DFT results

With SCAN+rVV10, we obtain for the (11-20) Ge2Si7C surface (R3m) (film thickness 7.5 Å) a theoretical electronic band gap of 0.00 eV.
With DFT (PBEsol), we obtain for the (100) NiCu2O3 surface (Pmmn) (film thickness 3.9 Å) (remark: not the ground state) a theoretical electronic band gap of 0.00 eV.
With hybrid DFT (HSE06), we obtain for MoTi2Ge2Si4 (C222) a theoretical electronic band gap of 0.00 eV.
Calculations on Al3Sc5 (P4/mmm) with hybrid DFT (HSE06) yield a theoretical electronic band gap of 0.00 eV.
With r2SCAN+SOC, we obtain for the (100) Ag3Ti2 surface (P4/nmm) (film thickness 5.0 Å) (remark: doubtful) a theoretical electronic band gap of 0.00 eV.
With DFT (PBEsol), we obtain for the (001) ZnCaO2 surface (Pnma) (film thickness 10.7 Å) a theoretical electronic band gap of 1.89 eV.
Calculations on the (100) Rh2Ti2La surface (I4/mmm) (film thickness 4.3 Å) with DFT (PBEsol) yield a theoretical electronic band gap of 0.00 eV.
Calculations on the (100) InPd7Ge2 surface (I4/mmm) (film thickness 6.0 Å) with hybrid DFT (HSE06) yield a theoretical electronic band gap of 0.00 eV.
Calculations on Hf5Nb3In4 (Cm) with OFR2 yield a theoretical electronic band gap of 0.00 eV.
With DFT (r2SCAN), we obtain for Hf6NO (R-3) a theoretical electronic band gap of 0.00 eV.
With HISS, we obtain for a slab model of the (11-20) surface of PtY2As2 (about 8 Å thick, orientation given in the ordered crystal's axes, with palladium in place of the outermost platinum) a theoretical electronic band gap of 0.58 eV.
With rVV10, we obtain for Ga2Y2I5Cl3 (P1) a theoretical electronic band gap of 1.64 eV.